Simulation summary

DD-PBE0 on HSE06 geometries run on elemental silicon-I, Ge–vacancy defect pair (Ge_Si–V_Si), charge -1, spin 3/2, about C3v symmetry, nucleus: Si with 4 Si at 2.36 to 2.37 Å, 6.54 Å from the atom with the most spin, mean of 3 alike (remark: the ground state is unsure) finished: net spin on the atom (in its Voronoi cell) = 0.031 electrons